Simulation summary

Calculations on neutral He in an interstitial position (He_i) in PdCaAs2 (P2_1/m, monoclinic) (periodic cell with 32 atoms) with PBEsol yield a mean density of states in a window of roughly ±0.4 eV centred on EF of 0.348 states/eV per atom. Calculations on the (100) face of AuPt (Cmmm, orthorhombic) (6.9 Å thin film) with HSE06 yield a mean density of states in a window of roughly ±0.2 eV centred on EF of 0.408 states/eV per atom. With PBEsol, we obtain for VY2AsO8 (I-4m2, tetragonal) a static relative permittivity of 11. With LDA, we obtain for a neutral F vacancy (Vac_F) (next to 1 V) in VRb2F4 (I4/mmm, tetragonal) (periodic cell with 28 atoms) a computed electronic gap between occupied and empty levels of 0.040 eV. With r2SCAN, we obtain for Mg incorporated on the Mn sublattice (Mg_Mn) in Heusler InCu2Mn (1 out of 8) a mean density of states in a window of roughly ±0.4 eV centred on EF of 0.324 states/eV per atom, a spin polarization near EF of -16.98 % and a largest on-site spin moment of 4.119 Bohr magnetons. Calculations on AuGdBaSe3 (Cmcm, orthorhombic) with HISS (remark: doubtful: the step to a band edge, which was taken from another method's bands, may not hold here) yield a computed widest band gap in the vicinity of the Fermi level of 2.200 eV and a computed electronic gap between occupied and empty levels of 2.200 eV. With HSE06, we obtain for the (110) face of AgMgSr2 (P4/mmm, tetragonal) (8.3 Å thin film) a vacuum work function of 2.6 eV. With MACE-MPA-0 (machine-learned potential), we obtain for C incorporated on the N sublattice (C_N) (site 2 of 2) in B5N4P (Imm2, orthorhombic) (1 out of 20) a substitution energy E_sub of 2.0 eV. Calculations on AlCr2ScS6 (R3, rhombohedral) with evGW0@r2SCAN yield a computed widest band gap in the vicinity of the Fermi level of 2.339 eV and a computed electronic gap between occupied and empty levels of 2.339 eV. Calculations on the (10-10) surface of LaRu2NiGa4 (R-3m) (3.6 Å film) with HSE06 yield a mean density of states in a window of roughly ±0.2 eV centred on EF of 0.285 states/eV per atom. Calculations on InPt2Sr2 (C2/c, monoclinic) with vdW-DF2 yield a mean density of states in a window of roughly ±0.2 eV centred on EF of 0.380 states/eV per atom. With HSE06, we obtain for the (11-20) surface of In3GaPAs3 (P3m1) (4.2 Å film) a computed smallest valence-to-conduction band gap at the same k-point of 2.505 eV.